Computed values

formula; space group; method; result
Ag2MnSnTe4; Pmn21, #31; r²SCAN+rVV10; "DOS effective mass md* of the conduction band 0.23 m_0; effective density of states in the conduction band at room temperature 2.7e+18 cm⁻³; CB1–CB2 separation within the CBM spin channel 0.15 eV; effective mass of a hole (m*h) 0.73 m_0; m*_DOS,h 1.1 m_0; valence band effective density of states Nv at room temperature 3e+19 cm⁻³"
Ir3P2Sr; C2/m, #12; DFT (r2SCAN); "mean net atomic charge of Sr from Bader analysis 1.37 e; mean net atomic charge of Ir from Bader analysis -0.35 e; mean net atomic charge of P from Bader analysis -0.15 e"
Bi2F2O9Rb2Se3; Cm, #8; DFT (r2SCAN); "ratio of bulk to shear moduli (K/G) 2.27; longitudinal wave velocity 3.42 km s⁻¹; transverse sound velocity 1.80 km s⁻¹; mean sound speed 2.01 km s⁻¹; Debye temperature θD 234 K; theoretical minimum κL 0.59 W m⁻¹ K⁻¹"
Cu4Si2Zr; P42/mnm, #136; DFT (r2SCAN); "plasma frequency 4.03 eV; √⟨v_F²⟩ 5.15 ×10⁵ m/s; product of resistivity and mean free path 16.9 ×10⁻¹⁶ Ω m²; lowest plasma frequency ωp 3.98 eV; plasma frequency along the direction where it is highest 4.13 eV; resistivity × MFP along the best axis 16.4 ×10⁻¹⁶ Ω m²"
Bi2CoY5; Pnma, #62; r²SCAN+rVV10; magnetic moment 0.04 μ_B/atom
BBe2F2H4NO3; R3, #146; r²SCAN+rVV10; "main component Vzz of the EFG tensor at N 1.06 ×10²¹ V/m²; asymmetry parameter of the electric field gradient at N 0.00; N quadrupolar coupling constant CQ (absolute value) 0.525 MHz; highest N NQR frequency 0.394 MHz; main component Vzz of the EFG tensor at B 2.62 ×10²¹ V/m²; asymmetry parameter of the electric field gradient at B 0.00"
HKO; P21/c, #14; DFT (r2SCAN); "mean net atomic charge of K from Bader analysis 0.84 e; mean net atomic charge of O from Bader analysis -1.37 e; mean net atomic charge of H from Bader analysis 0.53 e"
YAgGa3; I4mm; DFT (r2SCAN); "perceptual lightness L* 83; a* value 2; colour coordinate b* 2; chroma C* 2"
Br2Cl3Mo; P-1, #2; hybrid DFT (HSE06); calculated energy band gap 1.06 eV
BaBr4F4Pb3; P4mm, #99; DFT (r2SCAN); "mean Ba Bader volume 23.8 Å^3; mean Pb Bader volume 21.9 Å^3; mean Br Bader volume 33.5 Å^3; mean F Bader volume 13.5 Å^3"
Ni2PZn; Pnma, #62; DFT (r2SCAN); ρλ figure of merit along the worst transport axis 28.7 ×10⁻¹⁶ Ω m²
La3Rh; Cmcm; DFT (r2SCAN); incompressibility 28 GPa
Al6AuSi4Y2; R-3m, #166; DFT (r2SCAN); "plasma frequency 4.07 eV; √⟨v_F²⟩ 7.60 ×10⁵ m/s; product of resistivity and mean free path 23.5 ×10⁻¹⁶ Ω m²; lowest plasma frequency ωp 1.26 eV; plasma frequency along the direction where it is highest 4.91 eV; resistivity × MFP along the best axis 16.2 ×10⁻¹⁶ Ω m²"
Mg2AuZn3; Fmmm; DFT (r2SCAN); ρλ figure of merit along the worst transport axis 11.4 ×10⁻¹⁶ Ω m²
DyZnTl; P63/mmc; DFT (r2SCAN); "reflectance (λ = 450 nm) 49 %; reflectance (λ = 550 nm) 46 %; reflectance (λ = 633 nm) 54 %; reflectance (λ = 650 nm) 55 %"
Se5SrY4; C2/m, #12; r²SCAN+rVV10; "mean Sr Bader volume 18.0 Å^3; mean Y Bader volume 16.4 Å^3; mean Se Bader volume 32.7 Å^3"